DFT results

1. regular near-interface Si–Si bond in SiO2/Si(001) model 3, 1.6 Å into the Si from interface 1, total charge 0, reaction: Si-Si + NH3 → Si-NH2 + H-Si: HSE06 + transition-state theory with a kT/h prefactor (remark: one path at one site in one model; not checked against measurements) log10 of the zero-point-corrected forward rate per second (at 125 °C) -20.3, log10 of the zero-point-corrected forward rate per second (at 400 °C) -6.5, log10 of the zero-point-corrected reverse rate per second (at 125 °C) -7.6, log10 of the zero-point-corrected reverse rate per second (at 400 °C) 1.0